DFT results

Within PBEsol, intermetallic TiBi2(010) surface (Fddd, no. 70) (7.6 Å thick film) is found to have a surface energy of 0.9 J/m^2.
Within HISS, the (100) surface plane of indium aluminum nitride (InAl2N3) (Imm2, no. 44) (9.6 Å thick film) (remark: doubtful: it includes the strain energy of another functional's geometry) is found to have a surface energy of 2.1 J/m^2.
intermetallic Co5Cu(11-20) surface (P-6m2, no. 187) (6.2 Å thick film) was studied in r2SCAN, where its surface energy equals 2.3 J/m^2.
The (001) surface plane of strontium calcium indium nitride (SrCaInN) (Cmcm, no. 63) (7.4 Å thick film) was studied in r2SCAN, where its surface energy equals 0.7 J/m^2.
Within PET-OMat-S (machine-learned potential), the (11-20) surface plane of magnesium scandium gold silicide (MgScAu2Si2) (P-6m2, no. 187) (4.2 Å thick film) is found to have a surface energy of 1.1 J/m^2.
Within HSE06, intermetallic MgYPt4Al2(11-20) surface (R-3m, no. 166) (6.4 Å thick film) (remark: doubtful: it includes the strain energy of another functional's geometry) is found to have a surface energy of 1.4 J/m^2.
The (10-10) surface of Zr3PdAu2Zn3 (P-62m) (6.4 Å film) was studied in HSE06 (remark: doubtful: it includes the strain energy of another functional's geometry), where its surface energy equals 1.9 J/m^2.
Within r2SCAN, the (100) surface plane of vanadium nitride (V8N) (P42/mnm, no. 136) (8.6 Å thick film) is found to have a surface energy of 2.9 J/m^2.
Within r2SCAN, intermetallic TiWCu(100) surface (P4/nmm, no. 129) (4.7 Å thick film) is found to have a surface energy of 2.9 J/m^2.
Within MS0, the (100) surface of LaIrPdGa2 (P4/nmm) (4.3 Å film) (remark: doubtful: it includes the strain energy of another functional's geometry) is found to have a surface energy of 1.1 J/m^2.
Within PBEsol, the (11-20) surface of BaSrPtZn (R3m) (4.4 Å film) is found to have a surface energy of 0.5 J/m^2.
The (101) surface plane of niobium tungsten silicide (Nb2WSi2) (P4/mbm, no. 127) (9.3 Å thick film) was studied in PBEsol, where its surface energy equals 2.7 J/m^2.
Within PET-OMat-S (machine-learned potential), intermetallic MgAu2ZnAl(11-20) surface (P3m1, no. 156) (4.4 Å thick film) is found to have a surface energy of 0.8 J/m^2.
The (311) surface plane of copper germanide (Cu3Ge) (Pm-3m, no. 221) (6.6 Å thick film) was studied in PBEsol, where its surface energy equals 1.4 J/m^2.
The (111) surface of Cu3Zn (Pm-3m) (8.4 Å film) was studied in r2SCAN, where its surface energy equals 1.4 J/m^2.
Within r2SCAN, the (11-20) surface plane of yttrium copper arsenide (YCu2As2) (P-3m1, no. 164) (4.0 Å thick film) is found to have a surface energy of 0.9 J/m^2.